We ran rev-vdW-DF2 on the loss of one O atom from adsorbed MoO2Cl2 to the Mo(110) surface, leaving MoOCl2* and O*, at an oxygen precoverage of 6.2 atoms per nm² (1.12 nm² cell) (remark: the layer rearranges into a higher form than its reference, and a lower one may exist) and found that its Mo-O distance in the transition state (breaking bond) is 2.63 Å, its magnitude of the transition state's imaginary frequency (rigid slab) is 76 cm-1, its net Bader charge on the adsorbate in the transition state is -2.13 e and its zero-point correction to the forward barrier is -0.02 eV.

When the elementary step MoOBr3* → MoBr3* + O* on β-Mo2N(001) (Mo/N termination) is calculated with rev-vdW-DF2 (remark: a much lower path may exist; a reactant or product has no intact minimum), the Mo-O distance in the transition state (breaking bond) is 2.80 Å, the magnitude of the transition state's imaginary frequency (rigid slab) is 115 cm-1, the net Bader charge on the adsorbate in the transition state is -1.66 e and the zero-point correction to the forward barrier is -0.04 eV.